First-principles data

Task: estimate the RPBE//r2SCAN+rVV10 result for the etch step (*O)3Si(OH) + HF(g) → (*O)3SiF + H2O(g) (HF replacing OH) on OH-covered amorphous SiO₂ (4.1 nm⁻²) (starting geometry around one Si atom: Si-O bonds of 1.60, 1.63, 1.64 and 1.64 Å, in a cell of 1.45 nm²) (remark: r2SCAN+rVV10 missed its lab check on barriers; one patch of a glass that a learned potential made; one site of one small amorphous model; the surface is metastable, as it has a lower form).
Answer: barrier height measured from the adsorbed state 1.31 eV

Q: What does r2SCAN+rVV10 give for the reaction O-H* + (O)2Ta(NtBu)(NEt2)* → (O)3Ta(NtBu)* + HNEt2 (later ligand exchange; following O-H* + Ta(NtBu)(NEt2)3 → O-Ta(NtBu)(NEt2)2* + HNEt2 and then O-H* + O-Ta(NtBu)(NEt2)2* → (O)2Ta(NtBu)(NEt2)* + HNEt2; the grafted Ta is bonded to two O and one OH of the surface) on hydroxylated α-Al₂O₃(0001), with 15.3 bridging OH per nm² (cell area 1.37 nm²) (remark: this method missed its lab check on barriers)?
A: The activation energy is 0.26 eV, the reverse energy barrier from the product state before desorption is 0.72 eV and the maximum rise in energy from any state to a later one on the full reaction and desorption profile is 1.07 eV.

Task: estimate the PBE0-D3(BJ) on r2SCAN+rVV10 geometries result for the reaction La-O + H2O → La-OH + H-O of one molecule with one La-O bond in La₂Hf₂O₇ with an amorphous structure (at one 2.5 Å La–O bond chosen for a low-energy product, with the attacked La bonded to 7 O and the leaving O bonded to 2 Hf and 1 La at 105° and 108° to the bond) (remark: barely checked against measurements; a learned potential made the glass; other bonds change too; probably about 0.2 eV too low, to judge by coupled cluster on molecules; the search is unsure in glasses with a metal; next to no barrier is left with zero-point energy; the attacked bond doesn't fully break).
Answer: barrier height from the molecule's lowest-energy configuration adjacent to the bond 0.15 eV

Q: What does RPBE//r2SCAN+rVV10 give for the etch step (*N)2(*NH)GeF + HF(g) + H2O(g) → (*N)2GeF2···*NH2 + H2O(g) (HF adding across the Ge-N back bond (to *NH), with H2O as the proton's relay; Ge in place of the reacting Si atom) on β-phase Si₃N₄ (0001) surface functionalized with NH₂ at 6.0 groups/nm² and NH at 6.0 groups/nm² (cell area 1.50 nm²) (remark: r2SCAN+rVV10 missed its lab check on barriers; a proton is already shared or passed in the adsorbed state)?
A: The barrier height ΔE‡ above the adsorbed pre-reaction complex is 1.46 eV and the largest forward energy span between any two states of the reaction profile, including desorption is 1.46 eV.

Q: What does rev-vdW-DF2//r2SCAN+rVV10 give for the etch step (*Ge)GeCl3 + H2O(g) → *GeH + GeCl3(OH)(g) (H2O breaking the last Ge-Ge back bond) on Ge(111) with a monolayer of H (one on each outermost Ge atom) (cell area 1.25 nm²) (remark: r2SCAN+rVV10 missed its lab check on barriers)?
A: The barrier height ΔE‡ above the adsorbed pre-reaction complex is 2.14 eV, the transition state energy E_TS referenced to the free reactants is 1.89 eV, the backward activation energy E_a,b (adsorbed products as reference) is 1.38 eV and the largest forward energy span between any two states of the reaction profile, including desorption is 2.14 eV.

Task: estimate the RPBE//r2SCAN+rVV10 result for the etch step (*Ge)2(*SiH)Ge• + SF6(g) → (*Ge)2(*SiH)GeF + SF5(g) (the dangling bond taking F from SF6) on (2×1)-reconstructed Si₀.₅Ge₀.₅(100) surface with each dimer atom terminated by one hydrogen atom (cell area 1.22 nm²) (remark: r2SCAN+rVV10 missed its lab check on barriers; one random arrangement of the alloy; semilocal DFT tends to lower or remove radicals' barriers).
Answer: barrier height ΔE‡ above the adsorbed pre-reaction complex 0.03 eV, transition state energy E_TS referenced to the free reactants 0.19 eV, backward activation energy E_a,b (adsorbed products as reference) 0.91 eV and largest forward energy span between any two states of the reaction profile, including desorption 0.19 eV

Q: What does HSE06-D3(BJ)//r2SCAN+rVV10 give for the reaction Si-H* + VOCl3 → Si-VOCl2* + HCl (ligand exchange on a hydrogen-ended surface) on H-terminated Si(100)-(2×1) with one H per dimer atom (1.18 nm² supercell) (remark: not checked against measurements)?
A: The ΔE‡ (from the adsorbed state) is 1.25 eV, the relative energy of the transition state (zero = separated reactants) is 0.73 eV and the energy barrier of the reverse surface reaction, from adsorbed products is 0.21 eV.

Task: estimate the rev-vdW-DF2//r2SCAN+rVV10 result for the reaction Ga(CH3)2* → GaCH3* + CH3* (decomposition of an adsorbed fragment; the group's CH3 moves to a surface Al atom that is three or more bonds from its site, and its Ga atom bonds to a surface N atom that is two bonds from its site) at two bonded surface atoms (Al-H and N-Ga(CH3)2) on otherwise uncovered (10-10) surface of AlN (1.23 nm² supercell) (remark: r2SCAN+rVV10 missed its lab check on barriers).
Answer: activation energy 0.21 eV and backward reaction barrier 0.22 eV

Task: estimate the HSE06-D3(BJ)//r2SCAN+rVV10 result for the reaction H2O(g) + Cl* → OH* + HCl(g) (exchange with a surface group; the molecule's H atom bonds to the surface group's Cl atom, and the rest of the molecule stays on the surface) at a surface Ga atom on GaN(11-20) slab, otherwise clean (next to one H-capped N atom, supercell area 1.14 nm²) (remark: not checked against measurements; no saddle was found; the barrier may be largely the molecule's release from another site).
Answer: intrinsic activation energy (adsorbed state to transition state) 2.36 eV

Task: estimate the RPBE//r2SCAN+rVV10 result for the etch step Cl2(g) → 2 Cl (near the surface, with no covalent bond to it), with none of the surface's bonds parted (the first reaction of Cl2 near the C-C dimer bond of (*C)2(*CH)CH) on C(100)-(2×1):H diamond, singly H-terminated dimer atoms (1.01 nm² supercell) (remark: r2SCAN+rVV10 missed its lab check on barriers; a spin crossing wasn't calculated; another bond may react more easily; its electronic state is in doubt).
Answer: barrier height measured from the adsorbed state 1.40 eV, apparent activation barrier relative to the separated reactants 1.51 eV, backward reaction barrier 0.03 eV and E_a,overall (largest rise from any state to a later one) 1.51 eV

Q: What does RPBE//r2SCAN+rVV10 give for the reaction H2O(g) + C2H5* → OH* + C2H6(g) (exchange with a surface group; the molecule's H atom bonds to the surface group's C atom, and the rest of the molecule stays on the surface) at a surface In atom on otherwise H-covered InN(0001) (H on three top atoms in four, a neighbouring In bears H, 1.30 nm² cell) (remark: not checked against measurements)?
A: The ΔE‡ (from the adsorbed state) is 0.82 eV, the relative energy of the transition state (zero = separated reactants) is 0.27 eV and the energy barrier of the reverse surface reaction, from adsorbed products is 1.06 eV.

Task: estimate the rev-vdW-DF2//r2SCAN+rVV10 result for the reaction SiF4(g) → SiF3* + F* (dissociative adsorption; SiF3 goes to the Si atom and F to the C atom) at an atom of a step's edge and the lower terrace's nearest (bare Si and bare C) on H-precovered 4H-SiC(000-1) surface with bilayer steps, bare only where the reaction needs open sites (2.62 nm² supercell) (remark: r2SCAN+rVV10 missed its lab check on barriers; a barrierless path may exist; a lower path may exist).
Answer: ΔE‡ (from the adsorbed state) 0.77 eV, relative energy of the transition state (zero = separated reactants) 0.50 eV, backward reaction barrier 1.25 eV and E_a,overall (largest energy increase from any state to a later one) 0.77 eV